Calculated properties

Within PBEsol on rescaled RPBE geometries, a N interstitial defect in Co (P6₃/mmc) (ferromagnetic, most stable site, N next to 6 Co, N taken from N2 gas) (remark: the same calculation in RPBE missed its lab check on heats of solution) is found to have a dissolution energy neglecting zero-point vibrations of 0.11 eV and an E_sol incl. RPBE ZPE of 0.13 eV. Within optB88-vdW//rev-vdW-DF2, the cyclo[CH₂CH₂CH₂CH₂CH₂] ring adsorbed on Si-terminated IrSi(011) (b < a < c setting) (remark: the same calculation in rev-vdW-DF2 missed its lab check) is found to have a surface binding energy of the adsorbate, Eb (negative if bound) of -0.58 eV and a ΔE_form (ref. CH₄(g) and H₂(g)) of 2.90 eV. Ir (Fm-3m) (under a constant hydrostatic tension of 2 GPa, in tension along [111], other stresses relaxed, stress and strain counted from the hydrostatic state) was studied in r²SCAN, where its volume change at 1% tensile strain equals 0.6 %, its volume change at 2.5% tensile strain equals 1.5 % and its volume change at 5% tensile strain equals 3.2 %. the gas-phase dissociative ionization e⁻ + InMe(tBu) → In(tBu)⁺ + CH3 + 2 e⁻ was studied in PBE0-D3(BJ)//ωB97X-D3(BJ) (remark: not checked against measurements), where its thermochemical threshold Eth(0 K) equals 7.46 eV. TaCl₅ on a free-standing graphene monolayer (coverage 0.77 per nm², intact) was studied in r2SCAN+rVV10, where its adsorbate charge state from Bader charge analysis (net charge, electron gain negative) equals -0.03 e and its adsorption-induced work function change equals 0.19 eV. Within r2SCAN+rVV10, the head-to-tail 90° domain wall on (101) in polar orthorhombic (Pca21) HfO2 (a twin that exchanges a and c, by the operation (c,b,a)) (remark: not checked against measurements) is found to have a calculated electronic band gap (of a single domain, on the supercell's k-mesh) of 4.94 eV, a calculated electronic band gap (with the walls, on the supercell's k-mesh) of 4.82 eV, an E_VBM − E_VBM(single domain) of 0.03 eV, a CBM relative to the single-domain CBM of -0.09 eV and a size of the potential step across the wall of 0.18 eV. Within optB88-vdW//rev-vdW-DF2, the reaction Ta(N(CH3)2)(NH)* → Ta(HN(CH3)2)N* on N-terminated ε-TaN(10-11) (remark: the same calculation in rev-vdW-DF2 missed its lab check) is found to have an energy barrier for the surface reaction from the adsorbed initial state of 1.77 eV. Within r²SCAN, an O atom (bonded to 3 In; 2.97 Å from the defect) at interstitial H (charge -1; as H on metal; nearest metals In at 1.8 Å, Ga at 2.3 Å, Ga at 2.7 Å, Zn at 2.8 Å and Zn at 3.0 Å) in amorphous 4:2:3 indium-gallium-zinc oxide (remark: not checked against measurements; a learned potential made the glass; usually not the lowest form at this charge; without the cell's charged background, about 0.2 eV higher per unit of positive charge; with the core hole its sign may differ) is found to have a ΔEB(O 1s, initial state) with respect to the pristine-film O average of -0.35 eV and an O 1s binding energy shift without final-state effects, relative to the same atom in the absence of the defect of -0.18 eV. Within r2SCAN+rVV10//rev-vdW-DF2, the dissociation of adsorbed MoO(C₂H₅)Cl₂ into adsorbed MoO(C₂H₄)Cl₂ and H on Mo(110) (remark: the same calculation in rev-vdW-DF2 missed its lab check) is found to have an energy barrier for the surface reaction from the adsorbed initial state of 0.51 eV. The band of the C-H stretch of CH2 bonded to C and N (mixed with the symmetric C-H stretch of CH3 bonded to N; the lower in wavenumber of 2 such; 2 modes per cell) at the reacting site after the step Hf(NEtMe)4 → Hf(NEtMe)3* + NEtMe* on bare Si(100), with buckled dimers (p(2×2)) (1.2 nm² cell) was studied in rev-vdW-DF2 (remark: not checked against measurements; the product may have lower forms), where its out-of-plane IR intensity per cell equals 17 km/mol. A Ga atom (bonded to 4 O; 3.52 Å from the defect) at interstitial H (charge +1; as a hydroxyl; nearest metals Ga at 2.3 Å, In at 2.4 Å, Ga at 2.5 Å, Ga at 2.8 Å and In at 3.0 Å) in amorphous 2:1:1 indium-gallium-zinc oxide was studied in r²SCAN (remark: such values missed their lab check; a learned potential made the glass), where its ⁷¹Ga quadrupole coupling constant (C_Q) equals -20.2 MHz and its EFG asymmetry parameter η equals 0.53. Within r2SCAN+rVV10//rev-vdW-DF2, the reaction cyclo[CH(SiI2)CHCHCHCH]* → (Cp)* + SiI2* on Si-terminated MnP-type RhSi(011) (axes b < a < c) (remark: not checked against measurements) is found to have a ΔEr (each adsorbed species calculated separately) of 0.84 eV. Within ωB97M-V//r2SCAN+rVV10, the reaction Ge-O-H* + Hf(NMe2)4 → Ge-O-Hf(NMe2)3* + HNMe2 (next cycle's ligand exchange; following O-H* + GeCl4 → O-GeCl3* + HCl and then O-GeCl3* + H2O → O-GeCl2(OH)* + HCl and then O-GeCl2(OH)* + H2O → O-GeCl(OH)2* + HCl and then O-GeCl(OH)2* + H2O → O-Ge(OH)3* + HCl; the grafted Ge is bonded to one O of the surface) on α-cristobalite SiO2(101) with 4.9 single silanols per nm² (1.63 nm² cell) (remark: not checked against measurements) is found to have an adsorption energy before reaction (negative if bound) of -1.41 eV, a reaction energy ΔE, separated reactants → separated products, at the most favorable site found of -1.53 eV and a reaction energy to the adsorbed product state, referenced to the separated reactants, before desorption of -1.24 eV. The ledge along [001] on the (110)-oriented surface of RuAl (Pm-3m) (unreconstructed, one layer high, from the vicinal (320) surface with terraces 10.5 Å wide, second lowest-energy edge termination in PBEsol at midway chemical potentials, whose least coordinated atom is Ru with 8 neighbours, with 0.5 fewer Al atoms per period than the crystal and its terraces would have) was studied in LDA on rescaled PBEsol geometries (remark: the same calculation in r2SCAN+rVV10 missed its lab check; the unreconstructed terrace may be unstable against steps), where its step formation energy per period at chemical potentials midway between the elemental limits equals 1379 meV, its formation energy per unit length of step edge (chemical potentials centered between the pure-element bounds) equals 465.5 meV/Å, its ruthenium-rich step-edge formation energy per repeat (μ_Ru at its pure-element value) equals 1064 meV and its aluminum-rich step-edge formation energy per repeat (μ_Al at its pure-element value) equals 1693 meV. Within PBEsol on HSE06 geometries, the model's only Si atom bonded to two O, one Ge and one H in the Ge in a stack of (001)Ge/SiO₂ structure (remark: atoms' shifts narrowly missed their lab check; one small model of the interface; the frozen core made Si's shifts 12% too large in test molecules; includes this model's interface dipole) is found to have a Si 2p ΔBE (initial state) vs. the a-SiO₂ interior average of -0.39 eV. The etch step SF6(g) → F (on 3 Mo) + SF5 (near the surface, with no covalent bond to it), where the SF5 is held as an anion (SF6 breaking its S-F bond) on monolayer MoS2, with one top S in 16 missing (1.40 nm² cell) was studied in HSE06-D3(BJ)//r2SCAN+rVV10 (remark: not checked against measurements), where its reactant adsorption energy (negative if bound) equals -0.34 eV and its ΔE (separated reactants → product) equals -0.63 eV.